Calculated properties

At the PBEsol level, the band of the Si-H stretch of SiH bonded to three Si (4 modes per cell) at the reacting site after the step Si-H* + MoO2Cl2 → Si-MoO2Cl* + HCl on Si(110) slab with a single H atom adsorbed on every top-layer atom (1.3 nm² surface cell) (remark: the product may have lower forms) shows a harmonic band position averaged over modes with intensities as weights of 2099 cm^-1.